First-principles data

crystal, symmetry, system, method, remark, result
RhSi, No. 62, sulfur trapped by the silicon vacancy, RPBE on rescaled r2SCAN geometries, not checked against measurements, common logarithm of the vacancy content per matrix atom that puts half of the S in S–vacancy complexes at 100 °C -66.9; common logarithm of the vacancy content per matrix atom that puts half of the S in S–vacancy complexes at 400 °C -37.5; common logarithm of the vacancy content per matrix atom that puts half of the S in S–vacancy complexes at 800 °C -23.8
otherwise clean Ge(001)-2×1, -, "reaction SiH3* → SiH2* + H* (decomposition of an adsorbed fragment; the group's H moves to a surface Ge atom that is three or more bonds from its site, and its Si atom bonds to a surface Ge atom that is two bonds from its site) at the two atoms of one dimer (Ge-SiH3 and Sn-H), 2.56 nm² cell", RPBE//r2SCAN+rVV10, not checked against measurements; a bare dimer is flat rather than buckled in some state, reaction energy 0.65 eV; ΔEr to the product at the lowest-energy site found 0.05 eV
a-In–Ga–Zn–O with cation ratio In:Ga:Zn = 3:1:1, -, "O atom (neighbours Zn at 1.89 Å (which has 4 O), In at 2.09 Å (5 O), In at 2.12 Å (5 O); 2.6 Å from the defect) at interstitial H (charge -1; as H on metal; nearest metals In at 1.9 Å, In at 2.0 Å, Zn at 2.7 Å, Ga at 2.9 Å and In at 3.4 Å)", r²SCAN, "not checked against measurements; a learned potential made the glass; usually not the lowest form at this charge; without the cell's charged background, about 0.2 eV higher per unit of positive charge; with the core hole its sign may differ", "O 1s binding energy shift in the initial-state approximation, relative to the O mean in the pristine film -1.06 eV; O 1s binding energy shift without final-state effects, relative to the same atom in the absence of the defect -0.36 eV"
"near-interface V_O, monoclinic HfO₂(001) on amorphous SiO₂", -, "1.7 Å into the monoclinic HfO2 from interface 2, total charge +1, reaction: H in the O vacancy → the vacancy + H on a nearby anion", r²SCAN, one path at one site in one model; only H's modes are counted; not checked against measurements, "vibrational zero-point term in the forward activation barrier for ¹H -0.049 eV; ΔZPE of the forward barrier for D -0.035 eV; zero-point contribution to the barrier of the back reaction with hydrogen -0.153 eV; ZPE(transition state) − ZPE(final state) for deuterium -0.108 eV; reaction ZPE change, products minus reactants, with ¹H 0.103 eV; zero-point energy contribution to ΔE of reaction, with deuterium 0.073 eV"
wurtzite GaN, No. 186, "mercury-on-gallium substitution (Hg_Ga), charge +1, spin 1, about Cs symmetry, nucleus: N with 3 Ga at 1.91 to 1.95 Å and 1 Hg at 2.12 Å, 3.57 Å from the atom with the most spin, mean of 2 alike", HSE06, -, smallest-magnitude principal value of the ¹⁴N hyperfine tensor -0.66 MHz; ¹⁴N HFC principal value Aii (second largest in magnitude) -2.68 MHz; principal ¹⁴N hyperfine coupling constant of largest magnitude 8.95 MHz; core polarisation term of the ¹⁴N isotropic HFCC -4.38 MHz
a-HfO₂ with OH at 6.7 per 100 Å², -, "recoil ejection of O from the surface, 12.65 eV primary knock-on atom O, 3.17 Å deeper than the outermost atom, 3 O–Hf bonds to the slab, directed along the normal toward vacuum, 1.19 nm² cell, 0 K, one simulation", r2SCAN molecular dynamics, a learned potential made the glass, O height change z(43.98 fs) − z(0) 3.52 Å; O height change z(52.97 fs) − z(0) 4.02 Å; O height change z(61.97 fs) − z(0) 4.50 Å; O height change z(72.47 fs) − z(0) 5.04 Å; O height change z(82.97 fs) − z(0) 5.55 Å
Nb(110) + 6.5 O/nm² (adsorbed on the bare surface), -, "reaction O(g) → O(surface), in-plane supercell area: 0.92 nm2", rev-vdW-DF2//r2SCAN+rVV10, r2SCAN+rVV10 missed its lab check, average ΔE of reaction over the coverage range from zero to the present coverage -8.00 eV
GaAs, No. 216, "As vacancy at the Ga core of the Lomer dislocation, Burgers vector 1/2⟨110⟩, line along ⟨110⟩, glide plane (001), core structure: 5/7 ring, one defect per 16.0 Å of line", HSE06 on r2SCAN geometries, not checked against measurements; the crystal between the cell's cores is strongly sheared, "ground-state charge of the core-segregated defect, Fermi level 47% of the gap above the valence band edge 1 e; most stable charge state in the bulk with the Fermi level 47% of the way up the gap 1 e; +3/+1 charge-state transition energy in the bulk crystal, away from the dislocation, referenced to the bulk valence band edge 0.08 eV; +1/-1 charge-state transition energy in the bulk crystal, away from the dislocation, referenced to the bulk valence band edge 0.80 eV; -1/-3 charge-state transition energy in the bulk crystal, away from the dislocation, referenced to the bulk valence band edge 1.13 eV"